Computed values

* Hf0.5Zr0.5O2 (polar orthorhombic Pca2₁) doped with Lu on 12.5% of the cation sublattice and charge-balanced by vacancies on 3.12% of O sites, zero stress, single Hf14Zr14Lu4O62 SQS, single domain, axis 1 ∥ long axis, axis 3 ∥ P (fluorite reference): GGA-PBEsol (remark: not checked against measurements) d31 3.1 pm/V, d32 -3.5 pm/V, d15 4.3 pm/V, d24 11.6 pm/V